Calculated properties

r2SCAN-D4/SMD//B3LYP-D4 run on Si-N bond breaking by H2O (NH3-assisted, aqueous, Si3N4 cluster model Si(OH)3-NHSiH3), 3 additional explicit water molecules, 1 M etchant, associative mechanism (remark: this method missed its lab check; the change with temperature is unreliable; ωB97M-V's Si-N barriers are far below those from measured etch rates) finished: log10 of the Eyring rate per bond in s⁻¹ (80 °C, 1 mol/L of etchant) = 3.0
ωB97M-V/C-PCM//B3LYP-D4 run on the aqueous cleavage of the Si-Si bond of SiH(OSiH3)(SiH3)-SiH3 (a cluster model of silicon's native oxide) by HF2⁻, 3 further explicit waters, etchant at 1 mol/L, associative path (remark: this method missed its lab check; the change with temperature is unreliable; rough, as its top isn't a saddle) finished: log10 of the Eyring rate per bond in s⁻¹ (80 °C, 1 mol/L of etchant) = -1.0
ωB97M-V/C-PCM//B3LYP-D4 run on H3O⁺-mediated Si–C bond hydrolysis in SiF3–CH3 (low-k SiCOH cluster model) in aqueous solution, no further explicit waters, etchant at 1 mol/L, direct path with no adduct (remark: this method missed its lab check; the change with temperature is unreliable; with so few waters the separated reactants lie too high, so the etchant seems too reactive) finished: log10 of the Eyring rate per bond in s⁻¹ (80 °C, 1 mol/L of etchant) = -14.6, log10 of the Eyring rate per bond in s⁻¹ (160 °C, 1 mol/L of etchant) = -10.5
PBE0-D3(BJ)/SMD//B3LYP-D4 run on aqueous cleavage of the Si-O bond of Si(CH2Cl)(OH)2-OSiH3 (a cluster model of a low-k film or a silane's monolayer) by acid hydrolysis with H3O⁺, 3 additional explicit water molecules, 1 M etchant, associative mechanism (remark: this method missed its lab check; the change with temperature is unreliable; probably too high, as the hydronium must stay beside the bond) finished: log10 of the Eyring rate per bond in s⁻¹ (80 °C, 1 mol/L of etchant) = -2.6, log10 of the Eyring rate per bond in s⁻¹ (160 °C, 1 mol/L of etchant) = -1.7
PBE0-D3(BJ)/SMD//B3LYP-D4 run on aqueous cleavage of the Zn-O bond of Zn(OH)(H2O)2-OSn(OH)3 (a cluster model of an oxide of In, Ga, Zn or Sn, such as IGZO or ITO) by water, hydrolysis pathway, in pure water, 3 extra water molecules treated explicitly (remark: this method missed its lab check; the change with temperature is unreliable; the metal has fewer neighbors than in many solids, so may react far more easily than its film; the metal may hold too few waters; ωB97M-V's barriers on metals are below measured ones; forms with a further bridge, which can be much lower, were left out) finished: log10 of the Eyring rate per bond in s⁻¹ (80 °C, in pure water) = 8.4, log10 of the Eyring rate per bond in s⁻¹ (160 °C, in pure water) = 9.1
LC-ωPBE-D3(BJ)/SMD//B3LYP-D4 run on the aqueous cleavage of the Si-O bond of Si(OH)3-OH by H2SO4, 3 further explicit waters, etchant at 1 mol/L, its parts already together, associative path (remark: this method missed its lab check; the change with temperature is unreliable) finished: log10 of the Eyring rate per bond in s⁻¹ (80 °C, 1 mol/L of preassociated etchant) = 3.5, log10 of the Eyring rate per bond in s⁻¹ (160 °C, 1 mol/L of preassociated etchant) = 3.4
ωB97M-V/C-PCM//B3LYP-D4 run on aqueous cleavage of the Si-O bond of Si(OH)F2-OSiH3 (a cluster model of SiO2) by water (helped by acetic acid), 3 additional explicit water molecules, 1 M etchant, associative mechanism (remark: this method missed its lab check; the change with temperature is unreliable) finished: log10 of the Eyring rate per bond in s⁻¹ (80 °C, 1 mol/L of etchant) = 4.1
PBE0-D3(BJ)/SMD//B3LYP-D4 run on aqueous-phase peracetic acid oxidation of the Si-Ge bond in a Si(GeH3)(OH)2-GeH3 cluster representing SiGe, with 3 extra water molecules treated explicitly, 1 mol L⁻¹ etchant, oxidation via a multistep mechanism (remark: this method missed its lab check; the change with temperature is unreliable; ωB97M-V's barriers for Ge and SiGe are far above those from measured etch rates) finished: log10 of the Eyring rate per bond in s⁻¹ (80 °C, 1 mol/L of etchant) = 1.0
r2SCAN-D4/SMD//B3LYP-D4 run on Ge(GeH3)2(OH)-GeH3 + H2O2 reaction in water (Ge–Ge bond oxidation, Ge cluster model), 3 additional explicit water molecules, 1 M etchant, single-step oxidation (remark: this method missed its lab check; the change with temperature is unreliable; B3LYP-D4 and ωB97M-V disagree, so the saddle may be misplaced; ωB97M-V's barriers for Ge and SiGe are far above those from measured etch rates) finished: log10 of the Eyring rate per bond in s⁻¹ (80 °C, 1 mol/L of etchant) = -2.0
PBE0-D3(BJ)/SMD//B3LYP-D4 run on the aqueous cleavage of the Si-Si bond of SiH(SiH3)2-SiH3 (a cluster model of silicon) by F⁻, 3 further explicit waters, etchant at 1 mol/L, direct path with no adduct (remark: this method missed its lab check; the change with temperature is unreliable) finished: log10 of the Eyring rate per bond in s⁻¹ (80 °C, 1 mol/L of etchant) = -7.6
r2SCAN-D4/SMD//B3LYP-D4 run on reaction of H3O⁺(aq) with the Nb2O5 model cluster NbO(OH)2-ONbO(OH)2 that hydrolyzes the Nb–O bond, 3 additional explicit water molecules, 1 M etchant, hydrolysis (remark: this method missed its lab check; the change with temperature is unreliable; rough, as its top isn't a saddle; the metal has fewer neighbors than in many solids, so may react far more easily than its film; the metal may hold too few waters; ωB97M-V's barriers on metals are below measured ones; forms with a further bridge, which can be much lower, were left out) finished: log10 of the Eyring rate per bond in s⁻¹ (80 °C, 1 mol/L of etchant) = 5.7, log10 of the Eyring rate per bond in s⁻¹ (160 °C, 1 mol/L of etchant) = 5.2
r2SCAN-D4/SMD//B3LYP-D4 run on aqueous cleavage of the Si-H bond of Si(BH3⁻)(SiH3)(OH)-H (a cluster model of silicon with boron) by OH⁻, 3 additional explicit water molecules, 1 M etchant, associative mechanism (remark: this method missed its lab check; the change with temperature is unreliable; continuum solvation is poor at so high a charge) finished: log10 of the Eyring rate per bond in s⁻¹ (80 °C, 1 mol/L of etchant) = 0.7
PBE0-D3(BJ)/SMD//B3LYP-D4 run on aqueous oxidation of the Ge-H bond of GeH(GeH3)2-H (a cluster model of germanium) by H2O2 with HCl, 3 more explicit waters, c(etchant) = 1 mol/L, etchant preassembled, oxidation in one step (remark: this method missed its lab check; the change with temperature is unreliable; B3LYP-D4 and ωB97M-V disagree, so the saddle may be misplaced; ωB97M-V's barriers for Ge and SiGe are far above those from measured etch rates) finished: log10 of the Eyring rate per bond in s⁻¹ (80 °C, 1 mol/L of preassociated etchant) = -3.9
PBE0-D3(BJ)/SMD//B3LYP-D4 run on Si–O bond cleavage in Si(OSiH3)3-OH (SiO2 cluster model) by HF2⁻ and NH4⁺ in aqueous solution, associative route in 1 M pre-associated etchant with 3 extra explicit solvent waters (remark: this method missed its lab check; the change with temperature is unreliable) finished: log10 of the Eyring rate per bond in s⁻¹ (80 °C, 1 mol/L of preassociated etchant) = 3.0
PBE0-D3(BJ)/SMD//B3LYP-D4 run on Si-N bond-breaking reaction in wet etching of silicon nitride (modeled as a Si(NH2)2F-NHSiH3 cluster) by aqueous HF2⁻ with NH4⁺, associative route in 1 M pre-associated etchant with 3 extra explicit solvent waters (remark: this method missed its lab check; the change with temperature is unreliable; probably overstates the barrier, as another protonated group would leave first; another path, with a much lower barrier, may be taken instead; ωB97M-V's Si-N barriers are far below those from measured etch rates) finished: log10 of the Eyring rate per bond in s⁻¹ (80 °C, 1 mol/L of preassociated etchant) = 4.6
ωB97M-V/C-PCM//B3LYP-D4 run on the aqueous cleavage of the Ge-H bond of GeH(GeH3)2-H (a cluster model of germanium) by HO2⁻ (keeping its O-O bond), 3 further explicit waters, etchant at 1 mol/L, direct path with no adduct (remark: this method missed its lab check; the change with temperature is unreliable; ωB97M-V's barriers for Ge and SiGe are far above those from measured etch rates) finished: log10 of the Eyring rate per bond in s⁻¹ (80 °C, 1 mol/L of etchant) = -7.1